Task: estimate the DFT-r2SCAN result for a Zn atom (bonded to 5 O; to 4 O without the defect; 3.96 Å from the defect) at an O vacancy holding two H (charge +2; as one H on metal and a hydroxyl; the missing O was bonded to 1 In and 3 Zn; nearest metals In at 1.9 Å, Zn at 2.2 Å, Zn at 2.2 Å, Zn at 2.3 Å and In at 3.3 Å) in amorphous In-Zn oxide (In:Zn = 1:3) (remark: not checked against measurements; a learned potential made the glass; without the cell's charged background, about 0.2 eV higher per unit of positive charge; with the core hole its sign may differ).
Answer: initial-state zinc 1s core-electron binding energy minus its mean value in the film without defects -0.28 eV and Zn 1s BE shift (initial state only, same atom, defective minus pristine) -0.11 eV

Task: estimate the HISS result for Rh_Ga in GaP (total magnetic moment 1 μB for q = +1 and 0 μB for q = 0) (remark: the spin is unsure; a lower electronic state was found; such values missed their lab check).
Answer: emission bandwidth at 0 K for hole capture by a center of charge 0 0.16 eV

Q: What does DFT-HSE06 give for Ag_Mg in MgO (charge 0, spin 1/2, about D4h symmetry)?
A: The net unpaired spin on all silver atoms combined is 0.51 electrons, the net unpaired spin on all magnesium atoms combined is 0.00 electrons and the net unpaired spin on all oxygen atoms combined is 0.49 electrons.

Task: estimate the HSE06 on r2SCAN geometries result for an H atom (neighbours In at 1.81 Å (which has 4 O), In at 2.23 Å (5 O); nearest O at 2.47 and 2.49 Å) at interstitial H (charge -1; as H on metal; nearest metals In at 1.8 Å, In at 2.2 Å, In at 2.5 Å, Ga at 3.0 Å and Ga at 3.2 Å) in amorphous oxide of In and Ga in the atomic ratio 1:1 (remark: such values missed their lab check, which had only other elements; a learned potential made the glass; usually not the lowest form at this charge).
Answer: electric quadrupole coupling constant C_Q of the ²H nucleus 0.042 MHz and electric field gradient asymmetry parameter 0.36

Task: estimate the DFT-PBEsol result for tetragonal (P42/nmc) Hf0.5Zr0.5O2 with Eu on 12.5% of the cation sites and compensating vacancies on 3.12% of the O sites (stress-free, one quasi-random Hf14Zr14Eu4O62 cell) (remark: not checked against measurements; the tetragonal cell is distorted, and is tetragonal only on average; nearer to cubic than to tetragonal).
Answer: average high-frequency dielectric constant ε∞ 5.26

Q: What does RPBE//rev-vdW-DF2 give for the reaction NiCp(NO)* → Ni(Cp)* + NO* on Ni-terminated δ-Ni2Si(100) (axes b < a < c) precovered with 5.7 CH3 per nm² (lateral cell area: 1.05 nm²) (remark: the layer rearranges into a higher form than its reference, and a lower one may exist; DFT didn't follow the whole path)?
A: The Ea,app (from the gas-phase reactant) is 0.95 eV.

Q: What does DFT-HSE06 give for Y_Hf–Y_Hf in monoclinic HfO₂ (P2₁/c) (-1 charge state, S = 1/2, symmetry close to C1) (remark: a lower, rearranged state exists)?
A: The net unpaired spin on all hafnium atoms combined is -0.02 electrons, the net unpaired spin on all oxygen atoms combined is 1.03 electrons and the net unpaired spin on all yttrium atoms combined is -0.01 electrons.

Q: What does ωB97X-D3(BJ) give for the transition state of the gas-phase abstraction Ru(EtCp)(dmpd) + F → Ru(cyclo[C(CHCH3)CHCHCHCH])(dmpd) + HF (doublet path; dmpd: 2,4-dimethylpentadienyl)?
A: The C···H separation in the bond undergoing cleavage is 1.33 angstrom, the order of the breaking carbon-hydrogen bond from Mayer analysis is 0.52, the d(F–H) of the forming bond is 1.20 angstrom and the F–H Mayer bond order (forming bond) is 0.41.